Calculated properties

According to B3LYP-D4/C-PCM with no outer waters, the aqueous [VCl2(OH)(H2O)3]⁺ ion (octahedral, S = 1/2) has a harmonic wavenumber of the highest-frequency mode of 3793 cm⁻¹.
At the PBEsol on HSE06 geometries level, an Au-for-Hf substitution in baddeleyite-type hafnium oxide (charge +2, spin 1/2, about C1 symmetry, nucleus: O with 1 Au at 2.01 Å and 2 Hf at 2.16 to 2.22 Å, 2.64 Å from the atom with the most spin) shows an isotropic part of the ¹⁷O hyperfine tensor of -4.60 MHz, a ¹⁷O dipolar hyperfine coupling T (A∥ = a_iso + 2T) of -7.76 MHz, a ¹⁷O quadrupole coupling constant of -10.1 MHz and a net spin within the atom's Voronoi cell of 0.049 electrons.
At the r2SCAN-D4//ωB97X-D3(BJ) level, the electron-attachment-induced cleavage of vapor-phase CHI3 into neutral CI3 and the atomic hydrogen anion (remark: not checked against measurements) shows a 0 K thermochemical limit for the reaction of 2.95 eV.
According to rev-vdW-DF2 on r2SCAN+rVV10 geometries, single Mo atom on a suspended 1T-PtSe2 monolayer containing a single Pt vacancy (remark: the same calculation in r2SCAN+rVV10 missed its lab check) has a saddle-point energy for passing through, measured from the free-atom limit of -3.29 eV and an E_TS for penetration vs. adatom on the pristine sheet of -1.40 eV.
At the r2SCAN+rVV10 level, bis(cyclopentadienyl)ruthenium adsorbed on a full inhibitor layer of ethanol (bound by EtOH → C2H5O* + ½ H2; 5.7 per nm²), less one molecule per cell, on pristine Ru(0001) (1.57 nm² supercell) (remark: not checked against measurements) shows an adsorption energy of the intact molecule, negative when bound of -0.66 eV.
According to scalar-relativistic LDA, an isolated pair of neutral Mn and Y atoms (lowest electronic state found, relative to the separate atoms) (remark: not checked against measurements) has an interaction energy at a separation of 2 Å of -2.487 eV and an interaction energy at a separation of 2.2 Å of -2.361 eV.
At the hybrid DFT (HSE06) level, one N atom replacing one O atom in amorphous In-Ga-Zn oxide (In:Ga:Zn atomic ratio 10:1:1) (averaged across sites) (remark: a learned potential made the glass; not checked against measurements, and a related check on crystals missed) shows a trap level E_t − E_v (+1/-1) of 1.66 eV.
According to PBE0-D3(BJ)//ωB97X-D3(BJ), the protonolysis reaction NbCl5(g) + N2H4(g) → Nb(NH2NH)Cl4(g) + HCl(g) (remark: the same calculation in ωB97M-V missed its lab check on activation energies) has an enthalpy change at 298 K from the separated reactants to the singlet activated complex of step 1 of 2 of -27.0 kJ mol⁻¹.